DFT results

Crystal; Symmetry; System; Functional; Remark; Surface energy γ [J/m²]
YCo9Si4; I4/mcm; (110) surface; DFT-r2SCAN; -; 2.3
Lu2CoGa4Ge2; I4/mmm; (101) surface, no spin; DFT-r2SCAN; -; 1.3
(110)-oriented full-Heusler Sr2AuBi surface; -; -; DFT-r2SCAN; -; 0.5
(01-1)-oriented triclinic ordered Ag2GaBSe3.875S0.125 surface; P1; -; DFT-r2SCAN; -; 0.3
(112)-oriented tetragonal CeRh2As2 surface; P4/nmm; -; DFT-r2SCAN; -; 0.9
(211)-oriented cubic GdNi2 surface; Fd-3m; -; DFT-r2SCAN; -; 1.6
(103)-oriented tetragonal ZnGaAlS4 surface; I-4; -; DFT-r2SCAN; -; 0.7
(121)-oriented orthorhombic Sc3Cu4Si4 surface; Immm; -; DFT-r2SCAN; -; 1.5
(311)-oriented cubic CuPd5Te8 surface; F-43m; -; DFT-r2SCAN; -; 0.5
Mn4Co3; R-3; (3-2-12) surface; DFT-r2SCAN; -; 2.3
(010)-oriented orthorhombic silver thioarsenate surface; Pmn21; -; DFT-r2SCAN; -; 0.2
Bi7Al8Mo(BO3)16; C2; (111) surface; DFT-r2SCAN; perhaps lowered by a distortion; 0.9